Simulation summary

According to HSE06 on r2SCAN geometries, a Zn atom (bonded to 4 O at 1.89 to 2.02 Å) in amorphous indium-zinc oxide (2:1 In:Zn) (defect-free quenched configuration #4) (remark: such values missed their lab check; a learned potential made the glass) has a ⁶⁷Zn NMR quadrupolar coupling parameter C_Q of 21.8 MHz.
At the DFT (r2SCAN) level, a Zn atom (bonded to 4 O; 3.20 Å from the defect) at an O vacancy holding one H (charge -1; as H on metal; the missing O was bonded to 2 In and 1 Ga; nearest metals In at 2.0 Å, In at 2.1 Å, Ga at 2.1 Å, Zn at 2.7 Å and Zn at 3.2 Å) in amorphous 2:1:1 indium-gallium-zinc oxide (remark: such values missed their lab check; a learned potential made the glass; it may ionize in a larger cell; metals trap two of the electrons, and in HSE06 such forms are almost never as stable as charge +1) shows a ⁶⁷Zn NMR quadrupolar coupling parameter C_Q of 34.4 MHz and a quadrupolar asymmetry parameter ηQ of 0.16.
According to DFT (r2SCAN), a Zn atom (bonded to 4 O; 3.95 Å from the defect) at an O vacancy (charge +2; the missing O was bonded to 1 Ga and 2 Zn; nearest metals Zn at 1.7 Å, Ga at 2.6 Å, Zn at 3.1 Å, Zn at 3.2 Å and Ga at 3.3 Å) in amorphous gallium-zinc oxide (1:2 Ga:Zn) (remark: such values missed their lab check; a learned potential made the glass) has a ⁶⁷Zn NMR quadrupolar coupling parameter C_Q of 48.0 MHz and a quadrupolar asymmetry parameter ηQ of 0.17.
At the LAK on r2SCAN geometries level, a Zn atom (bonded to 4 O; 2.48 Å from the defect) at interstitial H (charge -1; as a hydroxyl; nearest metals Ga at 2.3 Å, Zn at 2.4 Å, Zn at 2.5 Å, Zn at 2.6 Å and In at 2.6 Å) in InGaZnO₄ quenched into the amorphous state at 3 K ps⁻¹ (remark: such values missed their lab check; a learned potential made the glass; it may ionize in a larger cell; metals trap two of the electrons, and in HSE06 such forms are almost never as stable as charge +1) shows a ⁶⁷Zn NMR quadrupolar coupling parameter C_Q of -26.8 MHz.
According to HSE06 on r2SCAN geometries, a Zn atom (bonded to 4 O at 1.91 to 2.04 Å) in amorphous indium-zinc oxide (1:2 In:Zn) (defect-free quenched configuration #7) (remark: such values missed their lab check; a learned potential made the glass) has a ⁶⁷Zn NMR quadrupolar coupling parameter C_Q of -22.4 MHz.
At the DFT (r2SCAN) level, a Zn atom (bonded to 4 O; 2.71 Å from the defect) at an O vacancy (charge 0; the missing O was bonded to 2 In and 1 Zn; nearest metals Zn at 1.7 Å, In at 2.1 Å, In at 2.5 Å, Zn at 2.7 Å and In at 3.0 Å) in amorphous In-Zn oxide (In:Zn = 5:1) (remark: such values missed their lab check; a learned potential made the glass; it may ionize in a larger cell; the sign means little, as η is near 1) shows a ⁶⁷Zn NMR quadrupolar coupling parameter C_Q of -19.5 MHz and a quadrupolar asymmetry parameter ηQ of 0.99.
According to HSE06 on r2SCAN geometries, a Zn atom (neighbours O at 1.92, 1.94 and 2.08 Å; H at 1.59 Å; nearest metal Zn at 2.83 Å; 1.59 Å from the defect) at interstitial H (charge -1; as H on metal; nearest metals Zn at 1.6 Å, Zn at 1.8 Å, Ga at 3.1 Å, Ga at 3.1 Å and Zn at 3.3 Å) in amorphous gallium-zinc oxide (1:1 Ga:Zn) (remark: such values missed their lab check; a learned potential made the glass; usually not the lowest form at this charge; the sign means little, as η is near 1) has a ⁶⁷Zn NMR quadrupolar coupling parameter C_Q of 19.7 MHz and a quadrupolar asymmetry parameter ηQ of 0.93.
According to HSE06 on r2SCAN geometries, a Zn atom (bonded to 4 O at 1.92 to 2.06 Å) in amorphous 1:3:6 indium-gallium-zinc oxide (defect-free quenched configuration #5) (remark: such values missed their lab check; a learned potential made the glass; the sign means little, as η is near 1) has a ⁶⁷Zn NMR quadrupolar coupling parameter C_Q of 14.9 MHz.